Si, Cr_i–Al_Si, charge +1, spin 2, about Cs symmetry, nucleus: Si with 3 Si at 2.35 to 2.37 Å, 1 Al at 2.55 Å and 1 Cr at 2.65 Å, 2.65 Å from the atom with the most spin, mean of 2 alike | PBEsol on HSE06 geometries | Voronoi atomic spin population ρ: 0.035 electrons
β-Si3N4, Cr_Si defect, charge -2, spin 2, about Cs symmetry, nucleus: Si with 4 N at 1.64 to 1.76 Å, 3.08 Å from the atom with the most spin, mean of 2 alike | DD-PBE0 on HSE06 geometries | Voronoi atomic spin population ρ: 0.019 electrons
monoclinic HfO2 (space group P21/c), interstitial B, charge -2, spin 1/2, about C1 symmetry, nucleus: Hf with 7 O at 2.12 to 2.34 Å and 1 B at 2.26 Å, 2.26 Å from the atom with the most spin | PBEsol on HSE06 geometries (remark: this charge is never the stable one) | Voronoi atomic spin population ρ: 0.048 electrons
alpha-quartz SiO2, F_O–F_O, charge -1, spin 1/2, about C1 symmetry, nucleus: F with 1 Si at 1.58 Å, part of the defect, 3.09 Å from the atom with the most spin | r2SCAN on HSE06 geometries (remark: this charge is never the stable one) | Voronoi atomic spin population ρ: 0.000 electrons
4H-SiC, H_i–Vac_Si, 4H polytype, charge -1, spin 1, on the hexagonal site of Si, about C3v symmetry, nucleus: Si with 4 C at 1.83 to 1.90 Å, 1.83 Å from the atom with the most spin, mean of 3 alike | r2SCAN on HSE06 geometries | Voronoi atomic spin population ρ: 0.000 electrons
zinc-blende InP (space group F-43m), interstitial P, charge +2, spin 1/2, about C3v symmetry, nucleus: P with 3 P at 2.34 Å and 3 In at 2.91 Å, part of the defect and with the most spin | PBEsol on HSE06 geometries (remark: this charge is never the stable one) | Voronoi atomic spin population ρ: 0.438 electrons